Computed values

We ran r2SCAN on r2SCAN+rVV10 geometries on a surface O atom (bonded to 2 Hf, and to Si of the adsorbate; 0.6 Å below the adsorbate-free surface's top heavy atom) beside the adsorbed product of the step O-H* + SiMe3(NMe2) → O-SiMe3* + HNMe2 on hydroxylated (-111) face of monoclinic-phase HfO2 bearing 2.3 terminal and 2.3 bridging OH groups per square nanometer (coverage 0.76 per nm²) (remark: the product may have lower forms) and found that its ground-state Bader charge of O is -1.49 e and its final-state partial charge on O from Bader analysis, including the charge of the core hole is -0.88 e.

We ran r²SCAN on a nearest-neighbor O_i–O_i pair in corundum (aluminum oxide) (charge -2, atom: O with 1 O at 1.42 Å and 2 Al at 1.81 Å, part of the defect) and found that its ground-state Bader charge of O is -0.92 e and its defect-induced change in the Bader charge on oxygen is 0.75 e.

We ran r2SCAN on r2SCAN+rVV10 geometries on an O atom (in CH3O3S; bonded to S; accepting an H bond from O) of the adsorbed product of the step OH* + MeSO3H → O3SMe* + H2O on hydroxylated (0001) slab of hexagonal La2O3 (OH coverage: 10.0 nm⁻²) (coverage 0.83 per nm²) (remark: one of several forms of this termination; the surface is metastable, as it has a lower form; the product may have lower forms; a little less sure, as it converged slowly) and found that its final-state partial charge on O from Bader analysis, including the charge of the core hole is -0.76 e and its gain in QTAIM electron population of the adsorbate due to the core hole (exaggerates the charge transfer) is 0.12.

When a surface O atom (bonded to 2 Zr, and to Si of the adsorbate; 0.2 Å above the adsorbate-free surface's top heavy atom) beside reacted SiMe3(NHSiMe3) (split into C3H9Si (on O) and C3H10NSi (on Zr)) on bare monoclinic ZrO2(-111) (coverage 0.75 per nm²) is calculated with r2SCAN on r2SCAN+rVV10 geometries (remark: other products may be lower), the ground-state Bader charge of O is -1.51 e and the final-state partial charge on O from Bader analysis, including the charge of the core hole is -0.90 e.